compound	case	method	remark	result
bare hex-La2O3(0001)	etch step HF(g) → F (on 1 La) + H (on 1 O) (HF splitting its H-F bond, starting over La and O), 1.20 nm² surface cell	r2SCAN+rVV10	not checked against measurements; no saddle was found	reaction barrier relative to the initial structure of the pathway 0.00 eV
otherwise H-covered diamond(001)-2×1	reaction H(g) + Cl* → HCl(g) (abstraction by a radical) at a surface C atom, a neighbouring C bears H, 1.01 nm² cell	HSE06-D3(BJ)//r2SCAN+rVV10	r2SCAN+rVV10 missed its lab check on barriers	activation barrier from the adsorbed state 0.20 eV; transition state energy with respect to the isolated reactants 0.18 eV; reverse barrier from the adsorbed products 0.91 eV; ΔE‡_overall, largest rise from any state to a subsequent one, desorption step included 0.20 eV
hydroxylated rutile SnO2(110) with 4.7 terminal OH and 4.7 bridging OH per nm²	reaction O-H* + Si2Cl6 → O-Si(SiCl3)Cl2* + HCl (first ligand exchange; SiCl3 = trichlorosilyl), 1.29 nm² surface cell	RPBE//r2SCAN+rVV10	r2SCAN+rVV10 missed its lab check on barriers; a barrierless path may exist; sensitive to the slab's thickness	activation barrier from the adsorbed state 0.91 eV; transition state energy with respect to the isolated reactants 1.38 eV; reverse barrier from the adsorbed products 0.52 eV; ΔE‡_overall, largest rise from any state to a subsequent one, desorption step included 1.38 eV
(2×1)-reconstructed Si(100) surface with each dimer atom capped by a single H	etch step (*Si)2(*SiH)SiF + HF(g) + H2O(g) → (*Si)2SiF2 + *SiH2 + H2O(g) (HF breaking the Si-Si dimer bond, with H2O as the proton's relay; doped with As; As in place of a subsurface Si, two bonds from the site), 1.18 nm² surface cell	RPBE//r2SCAN+rVV10	r2SCAN+rVV10 missed its lab check on barriers; a higher saddle may lie on the way; a state is metallic, and so sensitive to the k-mesh; for very heavy doping, and the dopant's effect is uncertain by about 0.1 eV; the saddle covers only part of the step	energy barrier from the adsorbed reactants to the transition state 1.46 eV
bare (10-10) surface of wurtzite ZnO	reaction Si2Cl6 → SiCl3* + SiCl3* (dissociative adsorption; SiCl3 = trichlorosilyl), 1.34 nm² surface cell	ωB97M-V//r2SCAN+rVV10	r2SCAN+rVV10 missed its lab check on barriers	activation barrier from the adsorbed state 0.33 eV; transition state energy with respect to the isolated reactants -0.98 eV; reverse reaction barrier 2.25 eV; effective energy barrier (largest climb from any state to any later state on the path) 0.33 eV
non-crystalline In2O3	reaction In-O + NH3 → In-NH2 + H-O of one molecule with one In-O bond, for the bond with the lowest-lying transition state identified	PBE0-D3(BJ) on r2SCAN+rVV10 geometries	barely checked against measurements; a learned potential made the glass; probably about 0.2 eV too low, to judge by coupled cluster on molecules; the search is unsure in glasses with a metal	ΔE‡ relative to the molecule's lowest minimum beside the bond 0.28 eV
GaN(0001), with three Cl for every four top Ga atoms	ligand transfer Cl* + H(Me2amd) → Me2amd* + HCl (Me2amd = N,N'-dimethylacetamidinate), which hands Me2amd to a top Ga atom (originally bonded to 3 N and 2 Cl), 1.05 nm² cell	r2SCAN+rVV10	this method missed its lab check on barriers; a higher saddle may lie on the way; a lower path may exist; the polar slab has an unscreened field; the saddle may be that of another motion	intrinsic activation energy (relative to the adsorbed reactant) 1.53 eV; TS energy relative to separated reactants 1.07 eV; Ea,rev (from an intermediate) 0.94 eV
fluorine-covered α-cristobalite SiO2(101) at 4.9 F atoms/nm²	etch step (*O)2SiF2 + CF3(g) → (*O)SiF2• + *OCF3 (CF3• breaking the Si-O back bond, from the O side; once the site has reacted with 1 HF), 1.63 nm² surface cell	rev-vdW-DF2//r2SCAN+rVV10	r2SCAN+rVV10 missed its lab check on barriers; a lower path may exist; other bonds change too; semilocal DFT tends to lower or remove radicals' barriers	energy barrier from the adsorbed reactants to the transition state 2.46 eV; barrier height relative to the separated reactants 2.30 eV; activation energy of the reverse reaction 2.32 eV; overall reaction barrier, taken as the greatest climb from any state to one after it 2.46 eV
Si0.5Ge0.5(100)-2×1 with one H saturating the dangling bond of each dimer atom	etch step (*Ge)(*Si)Ge(OH)2 + H2O(g) → (*Ge)Ge(OH)3 + *SiH (H2O breaking the Ge-Si back bond; once the site has reacted with 1 H2O), reacting Ge with initial Ge–O 1.79, 1.80 Å, Ge–Si 2.40 Å and Ge–Ge 2.44 Å, 2.40 Å bond cleaved, 1.22 nm² supercell	RPBE//r2SCAN+rVV10	r2SCAN+rVV10 missed its lab check on barriers; one random arrangement of the alloy	energy barrier from the adsorbed reactants to the transition state 1.67 eV; barrier height relative to the separated reactants 1.48 eV; activation energy of the reverse reaction 1.04 eV
borophosphosilicate glass with three B and two P to 14 Si (modelled as Si28B6P4O75)	reaction P=O + HCl → P(Cl)-OH of one molecule with one P=O bond, at one 1.45 Å bond picked as typical, with the attacked P bonded to O at 1.45, O at 1.56, O at 1.56 and O at 1.58 Å, and the double bond's O to 1 P	r2SCAN on r2SCAN+rVV10 geometries	barely checked against measurements; the glass is a bond-switching model; probably about 0.2 eV too low, to judge by coupled cluster on molecules	ΔE‡ relative to the molecule's lowest minimum beside the bond 1.27 eV
fluorinated monoclinic ZrO2(-111), with 18.0 F per nm²	etch step HBr(g) → Br (on 1 Zr) + H (on 1 O), with the surface's Zr-F and Zr-F formed, and O-Zr and Zr-F parted (HBr splitting its H-Br bond, starting over Zr and O), 1.33 nm² cell	r2SCAN+rVV10	not checked against measurements; a higher saddle may lie on the way; a lower path may exist; the saddle covers only a later part of the step; the surface is metastable, as it has a lower form	energy barrier from the adsorbed reactants to the transition state 0.91 eV; barrier height relative to the separated reactants 0.55 eV; overall reaction barrier, taken as the greatest climb from any state to one after it 0.91 eV
pristine Co(0001) surface	reaction WCl4* → WCl3* + Cl* (further dissociation; following WCl5 → WCl4* + Cl*; the grafted W is bonded to four Co of the surface), 0.84 nm² surface cell	rev-vdW-DF2//r2SCAN+rVV10	not checked against measurements	Ea 0.21 eV; ΔE‡_rev, largest rise from a minimum to a saddle 0.39 eV
clean Ge(001)-2×1	reaction Si3H8(g) → Si3H7* + H* (dissociative adsorption) at the two atoms of one dimer (bare Ge and bare Ge), 2.56 nm² cell	HSE06-D3(BJ)//r2SCAN+rVV10	r2SCAN+rVV10 missed its lab check on barriers	activation barrier from the adsorbed state 0.65 eV; transition state energy with respect to the isolated reactants -0.42 eV; reverse reaction barrier 1.75 eV; effective energy barrier (largest climb from any state to any later state on the path) 0.65 eV
clean (110) face of GaSb	reaction AsH2C(CH3)3(g) → AsHC(CH3)3* + H* (dissociative adsorption; AsHC(CH3)3 goes to the Ga atom and H to the Sb atom) at two bonded surface atoms (bare Ga and bare Sb), 1.58 nm² surface cell	ωB97M-V//r2SCAN+rVV10	r2SCAN+rVV10 missed its lab check on barriers	activation barrier from the adsorbed state 1.60 eV; transition state energy with respect to the isolated reactants 0.56 eV; reverse reaction barrier 1.29 eV
pristine W(110) surface	etch step CH3F(g) → CH3 (on 3 W) + F (on 1 W) (CH3F breaking its C-F bond), 1.13 nm² surface cell	r2SCAN+rVV10	not checked against measurements	intrinsic activation energy (relative to the adsorbed reactant) 0.82 eV; TS energy relative to separated reactants 0.35 eV; Ea,rev 3.25 eV; overall activation barrier (maximum energy increase from any state to a subsequent one) 0.82 eV
non-crystalline HfSiO4	reaction Si-O + HBr → Si-Br + H-O of one molecule with one Si-O bond, one reaction site chosen for a low transition state: 1.61 Å bond, attacked Si 4-fold coordinated by O, leaving O linked to 1 Si and 1 Hf at 109° from the bond	rev-vdW-DF2 on r2SCAN+rVV10 geometries	barely checked against measurements; a learned potential made the glass; other bonds change too; probably about 0.2 eV too low, to judge by coupled cluster on molecules; the search is unsure in glasses with a metal; the molecule is no longer intact at the start; the attacked bond doesn't fully break; a higher saddle may lie on the way	ΔE‡ relative to the molecule's lowest minimum beside the bond 0.45 eV
bare Cu2O(111)	reaction InMe3 → InMe2* + Me* (dissociative adsorption), 1.24 nm² cell	RPBE//r2SCAN+rVV10	r2SCAN+rVV10 missed its lab check on barriers; a lower path may exist; a more strongly bound state lies off this path; the gas binds more strongly elsewhere, from where a barrier would be higher; the reference surface relaxed to a lower form; the surface rearranged as it relaxed	Ea (from the adsorbed state) 0.19 eV
clean (110) face of GaAs	reaction AsH3(g) → AsH2* + H* (dissociative adsorption; AsH2 goes to the In atom and H to the As atom) at two bonded surface atoms (bare In and bare As), 1.35 nm² surface cell	ωB97M-V//r2SCAN+rVV10	r2SCAN+rVV10 missed its lab check on barriers	activation barrier from the adsorbed state 1.60 eV; transition state energy with respect to the isolated reactants 0.93 eV; reverse reaction barrier 1.65 eV
clean InN(000-1)-(2×2) surface with In adatoms	reaction AlCl3(g) → AlCl2* + Cl* (dissociative adsorption; AlCl2 goes to the N rest atom and Cl to the In adatom) at an adatom and the nearest rest atom (bare In and bare N), 1.30 nm² surface cell	RPBE//r2SCAN+rVV10	r2SCAN+rVV10 missed its lab check on barriers; the saddle may be that of another motion	activation barrier from the adsorbed state 0.43 eV; transition state energy with respect to the isolated reactants -2.41 eV; reverse reaction barrier 0.68 eV
fluorinated α-Al2O3(0001) with 10.2 F/nm²	ligand transfer F* + HCOOH → HCOO* + HF, which hands HCOO to a top Al atom (originally bonded to 2 O and 2 F), 1.37 nm² surface cell	HSE06-D3(BJ)//r2SCAN+rVV10	r2SCAN+rVV10 missed its lab check on barriers; a lower path may exist; the starting site has a lower form	intrinsic activation energy (relative to the adsorbed reactant) 1.30 eV; TS energy relative to separated reactants -0.32 eV; reverse barrier from the adsorbed products 0.86 eV; max_(i<j) (Ej − Ei) along the reaction path, including desorption 1.30 eV
otherwise clean InAs(110) surface	reaction C2H5* → H* + C2H4(g) (β-hydride elimination; the group's β H atom goes to a surface As atom that is three or more bonds from its site) at two bonded surface atoms (In-C2H5 and bare As), 1.57 nm² surface cell	HSE06-D3(BJ)//r2SCAN+rVV10	not checked against measurements	Ea from the start of the path 1.43 eV; reverse barrier from the adsorbed products 0.88 eV
clean (110) face of AlSb	reaction AsH2C(CH3)3(g) → AsHC(CH3)3* + H* (dissociative adsorption; AsHC(CH3)3 goes to the Al atom and H to the Sb atom) at two bonded surface atoms (bare Al and bare Sb), 1.61 nm² surface cell	RPBE//r2SCAN+rVV10	r2SCAN+rVV10 missed its lab check on barriers	activation barrier from the adsorbed state 1.19 eV; transition state energy with respect to the isolated reactants 0.91 eV; reverse reaction barrier 0.68 eV
non-crystalline La2Si2O7	reaction La-O + H2S → La-SH + H-O of one molecule with one La-O bond, for one 2.41 Å bond chosen for a low-energy transition state, attacked La bonded to 7 O, leaving O bonded to 1 Si and 2 La at 97° and 121° to that bond	r2SCAN+rVV10	barely checked against measurements; a learned potential made the glass; other bonds change too; probably about 0.2 eV too low, to judge by coupled cluster on molecules; the search is unsure in glasses with a metal; includes the molecule's move from another atom, where it may react more easily; the attacked bond doesn't fully break	ΔE‡ relative to the molecule's lowest minimum beside the bond 0.12 eV
Ti(0001) with 0.8 I per nm² on its terrace	etch step *Ti + *I → TiI(g) (the Ti is an adatom, and takes I from the terrace), 1.19 nm² cell	r2SCAN+rVV10	not checked against measurements; r2SCAN+rVV10's magnetism here may be an artefact	Ea 0.08 eV; reverse barrier from the adsorbed products 0.19 eV
amorphous Si2N2O with 1.7 NH2, 3.4 OH and 3.4 NH per nm²	etch step (*NH)2(*O)Si(OH) + H2O(g) + H2O(g) → (*NH)(*O)Si(OH)2 + *NH2 + H2O(g) (H2O breaking the Si-N back bond, with a second H2O as the proton's relay), at the Si that starts bonded to O at 1.62, O at 1.66, N at 1.70 and N at 1.73 Å, whose 1.73 Å bond breaks, 1.18 nm² cell	rev-vdW-DF2//r2SCAN+rVV10	r2SCAN+rVV10 missed its lab check on barriers; its edge-sharing tetrahedra may be unusually reactive; one patch of a glass that a learned potential made; one site of one small amorphous model; the surface is metastable, as it has a lower form	energy barrier from the adsorbed reactants to the transition state 1.35 eV; barrier height relative to the separated reactants -0.05 eV; reverse barrier from the adsorbed products 1.31 eV
anatase TiO2(101), fluorinated, with 5.2 terminal F and 5.2 bridging F nm⁻²	etch step *TiF2 + HCl(g) → *TiF2-Cl + H (on 1 O) (HCl splitting its H-Cl bond), 1.16 nm² surface cell	RPBE//r2SCAN+rVV10	not checked against measurements	energy barrier from the adsorbed reactants to the transition state 1.51 eV; barrier height relative to the separated reactants 1.58 eV; activation energy of the reverse reaction 0.25 eV; overall reaction barrier, taken as the greatest climb from any state to one after it 1.58 eV
a-SiO2 with OH:Si = 1:6 (Si36O75H6 cell)	reaction Si-O + CH3OH → Si-OCH3 + H-O of one molecule with one Si-O bond, for the bond with the lowest-lying transition state identified	r2SCAN+rVV10	barely checked against measurements; the glass is a bond-switching model; probably about 0.2 eV too low, to judge by coupled cluster on molecules	ΔE‡ relative to the molecule's lowest minimum beside the bond 0.76 eV
clean Si(001)-2×1, with its top layer of As	reaction In (adatom) + As (top layer) → In (top layer) + As (adatom) (an adatom's exchange into the top layer), 2.36 nm² cell	HSE06-D3(BJ)//r2SCAN+rVV10	not checked against measurements; a higher saddle may lie on the way	Ea 1.53 eV; reverse reaction barrier 0.75 eV
(110) MgF2	ligand transfer F* + SiCl4 → Cl* + SiFCl3, which hands Cl to a top Mg atom (originally bonded to 5 F), 1.58 nm² surface cell	r2SCAN+rVV10	this method missed its lab check on barriers	intrinsic activation energy (relative to the adsorbed reactant) 0.70 eV; TS energy relative to separated reactants -0.03 eV; reverse barrier from the adsorbed products 0.39 eV
otherwise hydrogen-covered (11-20) face of 4H-SiC	reaction GeH4(g) → GeH3* + H* (dissociative adsorption; GeH3 goes to the C atom and H to the Si atom) at two bonded surface atoms (bare Si and bare C), 1.07 nm² supercell	RPBE//r2SCAN+rVV10	r2SCAN+rVV10 missed its lab check on barriers	Ea (from the adsorbed state) 0.34 eV; ETS relative to the separated reactants 0.47 eV; reverse barrier height 2.06 eV; overall Ea (max. rise from any state to a later state) 0.47 eV
chlorine-terminated m-HfO2(-111) with a Cl surface density of 9.2 nm⁻²	ligand transfer Cl* + Si(CH3)3(NMe2) → NMe2* + SiCl(CH3)3, which hands NMe2 to a top Hf atom (originally bonded to 4 O and 3 Cl), 1.31 nm² surface cell	HSE06-D3(BJ)//r2SCAN+rVV10	r2SCAN+rVV10 missed its lab check on barriers; a higher saddle may lie on the way; includes the strain of a crowded layer	intrinsic activation energy (relative to the adsorbed reactant) 2.90 eV; TS energy relative to separated reactants 2.27 eV; max_(i<j) (Ej − Ei) along the reaction path, including desorption 2.90 eV
non-crystalline GeSe2	reaction Se-Se + H2S → Se-SH + H-Se of one molecule with one Se-Se bond, for the bond with the lowest-lying transition state identified	r2SCAN on r2SCAN+rVV10 geometries	barely checked against measurements; a learned potential made the glass; probably about 0.2 eV too low, to judge by coupled cluster on molecules; a higher saddle may lie on the way	ΔE‡ relative to the molecule's lowest minimum beside the bond 1.19 eV